First-principles data

crystal, case, method, remark, result
amorphous InGaZnO_x (In/Ga/Zn molar ratio 2/1/2), nearest metal to an H on metal at an O vacancy holding two H (charge 0), r2SCAN, such values missed their lab check; a learned potential made the glass; most sites include a lasting rearrangement of the glass, size of the quadrupole coupling C_Q of ⁶⁷Zn (mean over 4 sites where that is Zn) 23.2 MHz; size of the quadrupole coupling C_Q of ⁶⁷Zn (lowest of 4 sites where that is Zn) 12.1 MHz; size of the quadrupole coupling C_Q of ⁶⁷Zn (highest of 4 sites where that is Zn) 30.5 MHz; scatter (1σ) of the size of the quadrupole coupling C_Q of ⁶⁷Zn (over 4 sites where that is Zn) 7.9 MHz
non-crystalline Ga-Zn oxide of metal composition Ga:Zn = 1:5, nearest metal to an H on metal at an O vacancy holding one H (charge +1), LAK on r2SCAN geometries, such values missed their lab check; a learned potential made the glass; some sites include a lasting rearrangement of the glass, size of the quadrupole coupling C_Q of ⁶⁷Zn (mean over 12 sites where that is Zn) 19.1 MHz; size of the quadrupole coupling C_Q of ⁶⁷Zn (lowest of 12 sites where that is Zn) 3.9 MHz; size of the quadrupole coupling C_Q of ⁶⁷Zn (highest of 12 sites where that is Zn) 32.7 MHz; scatter (1σ) of the size of the quadrupole coupling C_Q of ⁶⁷Zn (over 12 sites where that is Zn) 7.5 MHz; size of the quadrupole coupling C_Q of ⁷¹Ga (mean over 10 sites where that is Ga) 12.9 MHz; size of the quadrupole coupling C_Q of ⁷¹Ga (lowest of 10 sites where that is Ga) 7.1 MHz